Calculated properties

| crystal | space group | method | formation enthalpy [eV per atom] |
|---|---|---|---|
| Bi2IrSe4Cl | C2/m, monoclinic | optB86b-vdW | -0.5 |
| CaPdIn4 | Cmcm, orthorhombic | r2SCAN meta-GGA | -0.5 |